gas-phase abstraction Rh(C2H4)2(acac) + F → Rh(CH3C(O)CHC(CH2)O)(C2H4)2 + HF, acac: acetylacetonate | r2SCAN-D4//ωB97X-D3(BJ) (remark: the same calculation in ωB97M-V missed its lab check on transition metals' reaction enthalpies) | reaction enthalpy at 298 K: -183.8 kJ/mol
gallium zinc oxide (amorphous, 1 Ga per 2 Zn), Zn atom (bonded to 4 O; 3.21 Å from the defect) at an O vacancy (charge 0; the missing O was bonded to 1 Ga and 3 Zn; nearest metals Zn at 1.7 Å, Zn at 1.8 Å, Zn at 1.9 Å, Ga at 3.0 Å and Zn at 3.2 Å) | r²SCAN (remark: not checked against measurements; a learned potential made the glass; includes a lasting rearrangement of the glass; with the core hole its sign may differ) | initial-state Zn 1s binding-energy shift (relative to its element's mean in the defect-free film): 0.30 eV | initial-state Zn 1s binding-energy shift (relative to the same atom without the defect): -0.04 eV
gas-phase allyl/hydride exchange between CpMo(CO)2(C3H5) and AlH(CH3)2, forming CpMo(CO)2H and Al(CH2CHCH2)(CH3)2 | ωB97X-D3(BJ) | Mo-C distance (reacting bond in the first reactant): 2.20 Å | Mo-C Mayer bond order (reacting bond in the first reactant): 1.98 | Hirshfeld charge on the Mo in the first reactant: 0.38 e | Al-H distance (reacting bond in the second reactant): 1.59 Å | Al-H Mayer bond order (reacting bond in the second reactant): 0.94 | Hirshfeld charge on the Al in the second reactant: 0.55 e
the first intermediate in the aqueous cleavage of the Si-N bond of Si(NHSiH3)2(NH2)-NH2 (a cluster model of silicon nitride) by OH⁻ with N(CH3)4⁺, 3 further explicit waters, etchant at 1 mol/L, its parts already together, associative path; at this point: adduct | ωB97M-V/SMD//B3LYP-D4 | Si-N Wiberg bond order (bond to the leaving group): 0.59 | intrinsic atomic orbital charge on the central Si: 1.68 e | intrinsic atomic orbital charge on the leaving N: -0.99 e | Si-O Wiberg bond order (new bond): 0.46
Zn monomer on Mo(100) | RPBE (remark: the same calculation in r2SCAN+rVV10 missed its lab check on barriers) | hopping diffusion barrier in the easiest direction: 0.586 eV | hopping diffusion barrier in the second easiest direction: 0.635 eV | barrier for exchange with a surface atom: 1.256 eV
CdF2 (bulk) (Fm-3m), etch reaction CdF2(s) + HI(g) → CdFI(g) + HF(g) | RPBE//r2SCAN+rVV10 (remark: only r2SCAN+rVV10 has a lab check's verdict) | overall reaction energy per atom removed: 0.31 eV
clean Pt(111) surface, N atom (in C6H18N3Si; bonded to 2 C and Si) of reacted SiH(NMe2)3 (split into C6H18N3Si (on Pt) and H (on Pt)), adsorbed at a surface density of 0.94 × 10¹⁴ per cm² | PBEsol ΔSCF on r2SCAN+rVV10 geometries (remark: not checked against measurements; other products may be lower; the hole is probably overscreened in this small cell) | core-level N 1s binding-energy shift (relative to N bonded to 2 C and Si in gaseous SiH(NMe2)3, after adding the adsorbate-free surface's work function): 0.45 eV
rearranged fluorinated (-111)-oriented monoclinic HfO2 surface with F, after adsorption of 4.6 × 10¹⁴ HF molecules/cm², reaction HF(g) → HF(surface, split or whole), surface unit cell of 1.31 nm² | RPBE//r2SCAN+rVV10 (remark: not checked against measurements; a rebuilt layer, which a real surface needn't reach) | mean reaction energy (from zero up to this coverage): -0.87 eV | mean reaction energy (from 3.1 per nm² up to this coverage): -0.73 eV